compound	symmetry	system	functional	remark	result
Au2PdLa	R3m	-	r2SCAN+D3(BJ)-ATM	-	DOS within ~0.2 eV of E_F 0.398 states/eV per atom; average electron speed at the Fermi level 5.415 10⁵ m/s
Zr3SeTe5	P3m1	biaxially strained by -0.8% in the (0001) plane	mBEEF	-	DOS within ~0.2 eV of E_F 0.221 states/eV per atom
RhLaSi2	R-3m	-	PBEsol	-	DOS within ~0.2 eV of E_F 0.407 states/eV per atom; average electron speed at the Fermi level 4.346 10⁵ m/s; VRH shear modulus G 48.25 GPa; E_VRH 128.3 GPa; elastic stiffness coefficient c11 227.3 GPa; elastic stiffness coefficient c12 129.7 GPa
ScPd4AlGa2	P4/mmm	-	HSE06	-	DOS within ~0.2 eV of E_F 0.328 states/eV per atom
AlCo2FeC	P4/mmm	biaxially strained by +2% in the (100) plane	LDA	-	DOS within ~0.2 eV of E_F 0.931 states/eV per atom; spin polarization ratio near the Fermi energy -25.54 %; largest atomic spin magnetic moment 0.408 μB
CaAg2	Imma	+1.5% biaxial strain in the (010) plane	HSE06	-	DOS within ~0.2 eV of E_F 0.327 states/eV per atom; E_strain 3.728 meV per atom; average in-plane normal stress (+ tensile, − compressive) 1.560 GPa
CuBaGe2	R-3m	-	MGGAC	doubtful: the average over energy may be far from the value at the Fermi level itself, and can even change the other way	DOS within ~0.2 eV of E_F 0.297 states/eV per atom
AuMg5	P4/mmm	-	optB88-vdW	-	DOS within ~0.2 eV of E_F 0.370 states/eV per atom
In6Ti	Fm-3m	fixed ZrIn6 cell	WC	-	DOS within ~0.2 eV of E_F 0.650 states/eV per atom
SnGe	P-3m1	-0.8% biaxial strain in the (0001) plane	HSE06	-	DOS within ~0.2 eV of E_F 0.141 states/eV per atom
PtCuMnSc	F-43m	-	r2SCAN	-	DOS within ~0.2 eV of E_F 0.529 states/eV per atom; average electron speed at the Fermi level 6.136 10⁵ m/s; spin polarization ratio near the Fermi energy -4.73 %; largest atomic spin magnetic moment 4.223 μB
D022 TaNi3	I4/mmm	-	HSE06	-	DOS within ~0.2 eV of E_F 0.260 states/eV per atom; average electron speed at the Fermi level 6.355 10⁵ m/s
SnTe2	R-3m	on the lattice of ZrTe2	r2SCAN+D3(BJ)	-	DOS within ~0.2 eV of E_F 0.394 states/eV per atom
Al2PdAgTa2	C2/m	-	HSE06	-	DOS within ~0.2 eV of E_F 0.457 states/eV per atom
Lu3SeP2	Immm	-	WC	-	DOS within ~0.2 eV of E_F 0.234 states/eV per atom
GaInNAs	Pm	-	r2SCAN	-	DOS within ~0.2 eV of E_F 0.142 states/eV per atom
AgGa	P-6m2	-	r2SCAN	-	DOS within ~0.2 eV of E_F 0.257 states/eV per atom; average electron speed at the Fermi level 11.48 10⁵ m/s
InPdCuLa	R3m	-	LAK	-	DOS within ~0.2 eV of E_F 0.702 states/eV per atom; average electron speed at the Fermi level 4.327 10⁵ m/s
AlSc3	I4/mmm	fixed Sc3Ga cell	PBEsol	-	DOS within ~0.2 eV of E_F 1.181 states/eV per atom; average electron speed at the Fermi level 1.973 10⁵ m/s; isotropically averaged Drude plasma energy 2.870 eV; unscreened plasma energy in the basal plane 2.582 eV; ħω_p,c 3.372 eV; orientationally averaged ρλ figure of merit 16.30 10⁻¹⁶ Ω m²
Pt3SrP	I4mm	fixed CaPt3P cell	optB88-vdW	-	DOS within ~0.2 eV of E_F 0.618 states/eV per atom
B19 PtNb	-	-	SG4	-	DOS within ~0.2 eV of E_F 0.831 states/eV per atom; average electron speed at the Fermi level 4.123 10⁵ m/s
Mo5Ti	P4/mmm	-	rSCAN	-	DOS within ~0.2 eV of E_F 0.515 states/eV per atom
Ru2AlSi	Fm-3m	+1% uniaxial strain along [110], other dimensions held	LDA	-	DOS within ~0.2 eV of E_F 0.447 states/eV per atom; average electron speed at the Fermi level 5.905 10⁵ m/s
Co2RuScC	P4/mmm	biaxially strained by +2% in the (001) plane	TASK	-	DOS within ~0.2 eV of E_F 0.378 states/eV per atom; spin polarization ratio near the Fermi energy -17.99 %; largest atomic spin magnetic moment 1.122 μB
CuCo2MnN	P4/mmm	-	LDA	-	DOS within ~0.2 eV of E_F 1.035 states/eV per atom; spin polarization ratio near the Fermi energy -13.92 %; largest atomic spin magnetic moment 2.625 μB
AlV3Nb2	R-3m	biaxially strained by -1.2% in the (11-20) plane	r2SCAN-L	-	DOS within ~0.2 eV of E_F 1.068 states/eV per atom
NbWMo2	P4/mmm	-	HSE06	-	DOS within ~0.2 eV of E_F 0.373 states/eV per atom; average electron speed at the Fermi level 7.936 10⁵ m/s; VRH shear modulus G 122.4 GPa; E_VRH 319.4 GPa; elastic stiffness coefficient c11 427.4 GPa; elastic stiffness coefficient c12 235.1 GPa
WTi2Si6	C222	-	WC	-	DOS within ~0.2 eV of E_F 0.276 states/eV per atom
ZnCuMn3Hf	R3m	-	WC	-	DOS within ~0.2 eV of E_F 0.935 states/eV per atom
In3CuNi2	P-3m1	-	HSE12s	-	DOS within ~0.2 eV of E_F 0.221 states/eV per atom; VRH shear modulus G 44.11 GPa; E_VRH 117.5 GPa; elastic stiffness coefficient c11 183.3 GPa; elastic stiffness coefficient c12 87.00 GPa; elastic stiffness coefficient c13 79.88 GPa
Zn3Pt2Sr	P6/mmm	under +3.38% shear between [11-20] and [1-100]	r2SCAN	-	DOS within ~0.2 eV of E_F 0.333 states/eV per atom; E_strain 2.745 meV per atom; σ_shear 1.387 GPa
C54 TiSi2	Fddd	-	HISS	-	DOS within ~0.2 eV of E_F 0.267 states/eV per atom